Computed values

Experiment gives Mg0.5Zn0.5O (alloy) a band gap of 4.5 eV (film). Calculations on MgZnO2 (Pmn21) with LDA (VWN) yield a calculated band gap of 1.74 eV. With PBE0@PBE, we obtain for ordered Ga0.5Al0.5N (Cm) a calculated band gap of 4.57 eV. With HSE06@PBE, we obtain for Ba3Zr2SnO9 (P4/mmm) (under 4 GPa pressure) a calculated band gap of 4.54 eV. Experiment gives GeTe (amorphous) an optical gap of 0.5 eV (300 K, photon energy where absorption coefficient is 100 cm-1, optical absorption). Calculations on cubic GeTe with GW (G₀W₀@PBE) yield a calculated band gap of 0.31 eV.